DFT results

- C8H9NO6 (space group Pc, #7): HSE06 hybrid DFT computed minimum direct energy gap 4.06 eV, computed band gap with SOC 4.06 eV
- Ag(NH3)Br (space group P21/m, #11): HSE06 hybrid DFT computed minimum direct energy gap 3.78 eV, computed band gap with SOC 3.56 eV
- KCaTbBr6 (space group P-31c, #163): HSE06 hybrid DFT (remark: 4f levels left out) computed minimum direct energy gap 5.74 eV
- SrIr2As2 (space group P3221, #154): HSE06 hybrid DFT computed minimum direct energy gap 0.51 eV, computed band gap with SOC 0.36 eV, computed spin-orbit-corrected direct band-gap energy 0.41 eV